r2SCAN+rVV10 predicts that interstitial Cl in alpha-GeTe [R3m] (remark: the guest may have taken a host atom's site) has a Q_Bader(Cl), q = -1 of -0.67 e. r2SCAN meta-GGA predicts that Cl on N's site in wurtzite InN [P63mc] has a Q_Bader(Cl), q = +2 of -0.68 e.